Within r2SCAN meta-GGA, LaTiTaGe2 (I-4m2) is found to have an unscreened free-electron (Drude) plasma energy of 3.34 eV, a smallest eigenvalue of the unscreened plasma frequency tensor of 2.88 eV, a lowest plasmon energy of 15.71 eV, a total solar absorptance of an opaque surface of 50 %, a visible light transmittance of a 10 nm film of 26 % and a width of the hyperbolic region of 0.00 eV.

ScPd₅Sn (P4/mmm, No. 123) was studied in r2SCAN meta-GGA, where its stiffness matrix element C11 equals 195 GPa, its stiffness matrix element C12 equals 114 GPa, its stiffness matrix element C13 equals 126 GPa, its stiffness matrix element C33 equals 193 GPa, its stiffness matrix element C44 equals 76.8 GPa and its stiffness matrix element C66 equals 71.6 GPa.

Ba₃In₂(AsO₄)₄ (P2₁/c, No. 14) was studied in r²SCAN shifted to the HSE06 gap, where its zero-frequency electronic refractive index equals 1.77, its optical dielectric constant equals 3.14, its optical constant n at 589 nm equals 1.80, its double refraction at long wavelengths equals 0.006, its birefringence at 589 nm equals 0.006 and its reciprocal dispersive power equals 49.

Within r2SCAN meta-GGA, YB₂C₂ (I4/mcm, No. 140) is found to have a Fermi-level DOS projected onto Y 4d orbitals (per eV per Y atom) of 0.43, a Fermi-level DOS projected onto B 2p orbitals (per eV per B atom) of 0.090 and a Fermi-level DOS projected onto C 2p orbitals (per eV per C atom) of 0.046.

Sr₂CaSbO₆ (P2₁/c, No. 14) was studied in r2SCAN meta-GGA, where its DOS(E_F) equals 0.44 per eV per atom.

Within r2SCAN meta-GGA, Au12In5Si2 (C2/m) is found to have an avg. Bader charge (Au) of -0.48 e, an avg. Bader charge (In) of 0.81 e and an avg. Bader charge (Si) of 0.85 e.

Nb₂Ni₉Cu (P4/mmm, No. 123) was studied in r2SCAN meta-GGA, where its avg. Bader charge (Nb) equals 1.28 e, its avg. Bader charge (Ni) equals -0.29 e and its avg. Bader charge (Cu) equals 0.02 e.

C₉H₁₁BO₄ (P-1, No. 2) was studied in r²SCAN+rVV10, where its stiffness matrix element C45 equals -5.9 GPa, its stiffness matrix element C46 equals 6.8 GPa and its stiffness matrix element C56 equals -0.9 GPa.

Sr2PtGa3 (Fmmm) was studied in r2SCAN meta-GGA, where its imaginary dielectric function ε_2 (interband only) at 0.5 eV equals 91, its imaginary dielectric function ε_2 (interband only) at 0.75 eV equals 44, its imaginary dielectric function ε_2 (interband only) at 1 eV equals 22, its imaginary dielectric function ε_2 (interband only) at 1.25 eV equals 19, its imaginary dielectric function ε_2 (interband only) at 1.5 eV equals 21 and its imaginary dielectric function ε_2 (interband only) at 2 eV equals 7.7.

Within r2SCAN meta-GGA, ζ-Mn2N (Pbcn) is found to have an avg. Bader charge (Mn) of 0.81 e and an avg. Bader charge (N) of -1.63 e.

Na₄MnSn₃S₈ (R-3m, No. 166) was studied in r2SCAN meta-GGA, where its Fermi-level DOS projected onto Mn 3d orbitals (per eV per Mn atom) equals 0.16, its Fermi-level DOS projected onto Sn 5s orbitals (per eV per Sn atom) equals 0.51, its Fermi-level DOS projected onto Sn 5p orbitals (per eV per Sn atom) equals 0.023 and its Fermi-level DOS projected onto S 3p orbitals (per eV per S atom) equals 0.29.

Within r²SCAN+rVV10, PbSnGeCl₆ (P4₂nm, No. 102) is found to have a V_zz(Pb) of 6.28 ×10²¹ V/m², an EFG asymmetry parameter η at the Pb site of 0.59, a V_zz(Sn) of 2.17 ×10²¹ V/m², an EFG asymmetry parameter η at the Sn site of 0.85, a V_zz(Ge) of 1.23 ×10²¹ V/m² and an EFG asymmetry parameter η at the Ge site of 0.43.